Simulation summary

LDA run on Ge2SeTe in Cm, Cm order with 50% unlike pairs (remark: doubtful: it includes the strain energy of another functional's geometry) finished: relative energy vs. the Cm ordering with 39% heteroatomic pairs = -8.873 meV per atom
PBEsol run on rhombohedral AlZnInO4 in R3m, No. 160, at the lattice parameters of ScZnInO4 (remark: doubtful) finished: direction-averaged hole mass mh (harmonic mean) = 2.021 mₑ
LDA run on WMo2GeSi5 in Cm (remark: doubtful: it includes the strain energy of another functional's geometry) finished: heat of formation = -0.46 eV atom⁻¹
PBE run on orthorhombic ordered Cd0.5Zn0.5S in Ima2, No. 46 finished: CBM effective mass = 0.14 mₑ
MACE-MPA-0 (machine-learned potential) run on tetragonal TlAgI2 in P4/mmm, No. 123 finished: heat of formation = -0.37 eV atom⁻¹
PET-OMat-S (machine-learned potential) run on ordered GeS0.5Se0.5, freestanding sheet (remark: doubtful: it relaxed to a cell whose proportions differ from the given one's by over 8%) finished: heat of formation = -0.22 eV atom⁻¹
SevenNet-l3i5 (machine-learned potential) run on monoclinic Hf3Zr3Ti2O16 in C2, No. 5 finished: lowest optical phonon frequency at Γ (imaginary shown as negative) = 53.80 cm^-1
r²SCAN+SOC run on monoclinic Hf2Ti5IrSi8 in Pm, No. 6 (remark: doubtful: it includes the strain energy of another functional's geometry) finished: heat of formation = -0.71 eV atom⁻¹
PET-MAD-S 1.6 (machine-learned potential) run on tetragonal MgCu2Se2 in P-4m2, No. 115, -0.5% strain applied along the [100] axis finished: atomic volume = 19.5 Å3/atom
MACE-MPA-0 (machine-learned potential) run on orthorhombic ZrTa3Si4 in Pmm2, No. 25 finished: heat of formation = -0.30 eV atom⁻¹
PBE+D3(BJ) run on rhombohedral MgI2 (magnesium diiodide) in R-3m, No. 166, +3% isotropic strain within the (0001) plane finished: out-of-plane strain normal to (0001) = -1.719 %
GFN1-xTB (tight binding) run on monoclinic ordered InP0.625As0.375 in Pm, No. 6 (remark: without LO-TO splitting) finished: maximum zone-center phonon frequency (no LO-TO splitting) = 342 cm^-1
rev-vdW-DF2 run on ScGe2SbTe5 in P3m1 finished: atomic volume = 29.1 Å3/atom
PBEsol run on monoclinic InGaO3, -0.8% isotropic strain within the (001) plane finished: energy relative to the unstrained structure = 1.548 meV per atom, direction-averaged in-plane stress σip (positive for tension) = -2.214 GPa
PBEsol run on tetragonal BaSnO2 in P4mm, No. 99 (remark: doubtful: it includes the strain energy of another functional's geometry) finished: heat of formation = -1.95 eV atom⁻¹
PBE run on hexagonal CaMnN2 in P63/mmc, No. 194, +0.5% isotropic strain within the (11-20) plane (remark: doubtful) finished: DOS near EF (about ±0.2 eV) = 0.115 states/eV per atom, spin polarisation near the Fermi level = 29.56 %
PBE run on orthorhombic Fe2Pt3PdNi2 in Pmm2, No. 25 finished: atomic volume = 13.7 Å3/atom
r²SCAN run on Co2InSb in P21 finished: atomic volume = 15.4 Å3/atom
HSE06 run on chalcopyrite lithium indium ditelluride, +4.5% equibiaxial strain in (001), other strain components zero finished: calculated energy gap = 1.93 eV; vs lab value: unstrained LiInTe2 (chalcopyrite, I-42d): band gap 1.46 eV
SevenNet-0 (machine-learned potential) run on hexagonal LiBaBi in P-62m, No. 189, -1% strain applied along the [0001] axis finished: energy relative to the unstrained structure = 0.331 meV per atom, σ_uniaxial (tensile > 0) = -0.291 GPa
PBE run on trigonal Sn3GeSi2 in P3m1, No. 156, +1% isotropic strain within the (10-10) plane finished: energy relative to the unstrained structure = 1.631 meV per atom, direction-averaged in-plane stress σip (positive for tension) = 1.062 GPa
revPBE run on rhombohedral CsCuF2 in R-3m, No. 166 finished: atomic volume = 18.7 Å3/atom
PBEsol run on CsRbCl2 in P-3m1, +3% biaxial strain in the (0001) plane (remark: without LO-TO splitting) finished: maximum zone-center phonon frequency (no LO-TO splitting) = 134 cm^-1
PBEsol run on cubic Sr3NCl3 in Pm-3m, No. 221 finished: crystal density = 3.511 g cm⁻³, mean nearest-neighbour (NN) spacing = 2.830 angstrom, a = 5.659 angstrom, average distance from the N site to its 6 nearest neighbors = 2.830 angstrom